Simulation summary

crystal & space group & system & functional & a [Å] & cell parameter along the c axis [Å] & average bond length at the dopant site (4 nearest neighbors) [Å] & per-atom volume change ΔV/V$_{0}$ [%] \\
\hline
w-BN & P6$_{3}$mc & P substitutional on N ($\mathrm{P_{N}}$), 1 in 18 & DFT (LDA) & 2.568 & 4.251 & 1.781 & 5.028 \\